DFT results

formula, symmetry, case, theory, result
LaAg4Al2, I4/mmm, -, r²SCAN+SOC, theoretical energy band gap 0.0 eV
TaNb3Al12, P2/m, "Ni substituting for Al (site 1 of 6), 1 in 24", HSE, mean density of states in a window of roughly ±0.4 eV centred on EF 0.220 states/eV per atom; degree of spin polarisation around EF -3.00 %; net spin magnetization integrated over the cell 1.142 μB; highest spin magnetic moment among all atomic sites 0.943 μB
L21 TiFe₂Ga, -, "neutral missing Fe atom (v_Fe), 32-atom host supercell, chemical potentials taken from the elemental phases", PET-OMat-S (machine-learned potential), formation enthalpy 1.0 eV
Sn3Ge4Si5, Pm, "neutral Si vacancy (site 5 of 5), 24-atom cell", r²SCAN, average outward movement of the atoms coordinating the defect site -0.572 Å; greatest distance moved by any host atom 2.168 Å